First-principles data

Formula & Space group & Theory & Formation energy [eV/atom] \\
\hline
trigonal Ta$_{2}$CSe$_{2}$ & P$\bar{3}$m1 & r2SCAN+rVV10 & -0.92 \\
ZrSBr & F-43m & DFT (r2SCAN) & -1.70 \\
tetragonal CaNi$_{4}$Ga$_{2}$ & P4$_{2}$/mnm & DFT (r2SCAN) & -0.34 \\
TaIrPd2 & R-3m & DFT (r2SCAN) & -0.51 \\